1. MoHf<sub>4</sub>Ge<sub>3</sub> (space group C2/c), Zn<sub>Ge</sub> center (next to 2 Ge and 8 Hf), 1 in every 12 substituted: vdW-DF3-opt1 mean density of states in a window of roughly ±0.4 eV centred on E<sub>F</sub> 0.611 states/eV per atom
2. In<sub>3</sub>Te<sub>4</sub> (space group R-3m), Pd<sub>In</sub> center (site 1 of 2), 1 in every 12 substituted: optB88-vdW mean density of states in a window of roughly ±0.4 eV centred on E<sub>F</sub> 0.340 states/eV per atom
3. IrCo<sub>5</sub>Cr<sub>2</sub> (space group I4/mmm): HISS (remark: doubtful: the cell isn't fully relaxed) mean density of states in a window of roughly ±0.4 eV centred on E<sub>F</sub> 0.251 states/eV per atom, spin polarisation in the vicinity of the Fermi level -19.15 %, highest spin magnetic moment among all atomic sites 3.233 μB
4. V<sub>2</sub>Se (space group P4/nmm), Te<sub>Se</sub> center, 1 in every 8 substituted: r²SCAN+rVV10 mean density of states in a window of roughly ±0.4 eV centred on E<sub>F</sub> 0.757 states/eV per atom
5. Sn<sub>2</sub>FeBa<sub>3</sub>O<sub>9</sub> (space group P-3m1), neutral V<sub>Ba</sub> center (site 1 of 2), cell size N<sub>atoms</sub> = 30: hybrid DFT (HSE06) mean density of states in a window of roughly ±0.4 eV centred on E<sub>F</sub> 0.127 states/eV per atom, spin polarisation in the vicinity of the Fermi level -3.46 %, net magnetic moment of the simulation cell (spin only) 6.377 μB, highest spin magnetic moment among all atomic sites 3.175 μB
6. MnSnSb2O8 (space group Cmmm), neutral Mn-on-Sb antisite, 24-atom cell: DFT (r2SCAN) (remark: not the ground state) mean density of states in a window of roughly ±0.4 eV centred on E<sub>F</sub> 0.143 states/eV per atom, spin polarisation in the vicinity of the Fermi level 99.17 %, net magnetic moment of the simulation cell (spin only) 12 μB, highest spin magnetic moment among all atomic sites 3.973 μB
7. AgBa<sub>6</sub>N (space group R-3): hybrid DFT (HSE06) mean density of states in a window of roughly ±0.4 eV centred on E<sub>F</sub> 0.890 states/eV per atom
8. Pd<sub>6</sub>CoFe (space group P4/mmm), Ni<sub>Co</sub> center, 1 in every 4 substituted: DFT (r2SCAN) mean density of states in a window of roughly ±0.4 eV centred on E<sub>F</sub> 0.836 states/eV per atom, spin polarisation in the vicinity of the Fermi level -47.11 %, net magnetic moment of the simulation cell (spin only) 29.24 μB, highest spin magnetic moment among all atomic sites 3.500 μB
9. Ti4V3C2N5 (space group P-1): MS1 mean density of states in a window of roughly ±0.4 eV centred on E<sub>F</sub> 0.453 states/eV per atom
10. Nb<sub>3</sub>N (space group Pnma): DFT (r2SCAN) mean density of states in a window of roughly ±0.4 eV centred on E<sub>F</sub> 0.473 states/eV per atom
11. TaNbMo2Se8 (space group Cm): rev-vdW-DF2 mean density of states in a window of roughly ±0.4 eV centred on E<sub>F</sub> 0.573 states/eV per atom, mixing enthalpy with respect to C2/m TaMoSe<sub>4</sub> and C2/m NbMoSe<sub>4</sub> 0.083 meV atom⁻¹
12. Al<sub>2</sub>Pt<sub>2</sub>Ba (space group I4/mmm): r²SCAN+rVV10+SOC mean density of states in a window of roughly ±0.4 eV centred on E<sub>F</sub> 0.446 states/eV per atom
13. Ga<sub>4</sub>Ti<sub>2</sub>Sc (space group I4/mmm), neutral Sc<sub>Ga</sub> center, cell size N<sub>atoms</sub> = 28: DFT (LDA) mean density of states in a window of roughly ±0.4 eV centred on E<sub>F</sub> 0.859 states/eV per atom
14. Sn<sub>4</sub>Sb<sub>3</sub>Te (space group Cmmm), Se<sub>Te</sub> center, 1 in every 4 substituted: HSE03 mean density of states in a window of roughly ±0.4 eV centred on E<sub>F</sub> 0.426 states/eV per atom
15. MnTiS<sub>4</sub> (space group P2/m): DFT (LDA) mean density of states in a window of roughly ±0.4 eV centred on E<sub>F</sub> 0.371 states/eV per atom, spin polarisation in the vicinity of the Fermi level -19.66 %, highest spin magnetic moment among all atomic sites 2.661 μB
16. BiSnAu<sub>3</sub>In<sub>4</sub> (space group P3m1), Ge<sub>In</sub> center (site 4 of 4), 1 in every 16 substituted: hybrid DFT (HSE06) mean density of states in a window of roughly ±0.4 eV centred on E<sub>F</sub> 0.306 states/eV per atom
17. PdRh<sub>2</sub>Si<sub>2</sub> (space group P4/mbm): DFT (r2SCAN) mean density of states in a window of roughly ±0.4 eV centred on E<sub>F</sub> 0.357 states/eV per atom
18. tetragonal Sr2HfCoO6 (space group I4/mmm): optPBE-vdW mean density of states in a window of roughly ±0.4 eV centred on E<sub>F</sub> 0.399 states/eV per atom, spin polarisation in the vicinity of the Fermi level -68.74 %, highest spin magnetic moment among all atomic sites 0.699 μB
19. CaAg2AlS4 (space group I-42m): DFT (PBEsol) mean density of states in a window of roughly ±0.4 eV centred on E<sub>F</sub> 0.248 states/eV per atom
20. CrB-type ScSi, W<sub>Sc</sub> center, 1 in every 14 substituted: DFT (PBEsol) mean density of states in a window of roughly ±0.4 eV centred on E<sub>F</sub> 0.518 states/eV per atom
21. Os<sub>2</sub>U (space group P6<sub>3</sub>/mmc): DFT (r2SCAN) mean density of states in a window of roughly ±0.4 eV centred on E<sub>F</sub> 1.580 states/eV per atom
22. Ni<sub>3</sub>Si (space group I4/mmm), neutral V<sub>Ni</sub> center (site 3 of 3), cell size N<sub>atoms</sub> = 32: rMS-RPBEl mean density of states in a window of roughly ±0.4 eV centred on E<sub>F</sub> 0.882 states/eV per atom
23. Al<sub>2</sub>ZrSc<sub>9</sub> (space group P4/mmm), In<sub>Al</sub> center, 1 in every 4 substituted: DFT (PBEsol) mean density of states in a window of roughly ±0.4 eV centred on E<sub>F</sub> 1.298 states/eV per atom
24. Ga<sub>8</sub>RhSc<sub>2</sub> (space group Cmmm): r²SCAN+SOC mean density of states in a window of roughly ±0.4 eV centred on E<sub>F</sub> 0.303 states/eV per atom